formula & case & functional & remark & nuclear quadrupole coupling constant C_Q of ⁶⁷Zn [MHz] \\
\hline
low-density a-InGaZnO$_4$ (ρ = 5.24 g/cm³) & Zn atom (bonded to 4 O; 3.42 Å from the defect) at interstitial H (charge +1; as a hydroxyl; nearest metals Zn at 2.4 Å, In at 2.6 Å, In at 2.9 Å, In at 3.1 Å and Ga at 3.2 Å) & HSE06 on r²SCAN geometries & such values missed their lab check; a learned potential made the glass; the sign means little, as η is near 1 & -14.3 \\